1. cubic manganese cobalt silicide (Mn3Co4Si) (space group #229): DFT-r2SCAN volume per atom 11.2 Å^3/atom
2. monoclinic lithium copper iron oxide (Li3Cu2FeO6) (space group #12): r2SCAN+U volume per atom 8.8 Å^3/atom
3. monoclinic Ta3TeSe5 (space group #8): optB86b-vdW volume per atom 22.9 Å^3/atom
4. LaIrH6 (space group F-43m): DFT-r2SCAN volume per atom 11.8 Å^3/atom
5. trigonal cesium manganese fluoride (Cs2Mn3F8) (space group #164): r2SCAN+U volume per atom 21.7 Å^3/atom
6. PbTeBr6 (space group R-3): r2SCAN+rVV10 volume per atom 33.2 Å^3/atom
7. orthorhombic barium tin nitride (BaSnN2) (space group #19), spin-unpolarized: DFT-r2SCAN volume per atom 18.4 Å^3/atom
8. KBa2Te3 (space group C2/m): r2SCAN+rVV10 volume per atom 41.4 Å^3/atom